Calculated properties

LaBiFe2O6 in R3, -4.5% biaxial strain in the (11-20) plane by DFT (PBE) → CBM effective mass 1.44 m_e
ZrGeO4 in P-4m2 by WC → CBM effective mass 0.26 m_e
SnGeSe2 in #26, under biaxial strain of +0.5% in the (001) plane by DFT (LDA) (remark: doubtful) → CBM effective mass 0.27 m_e
hexagonal GaInO3 in #194, +1.5% uniaxial deformation along [0001] by r2SCAN+rVV10 → CBM effective mass 0.21 m_e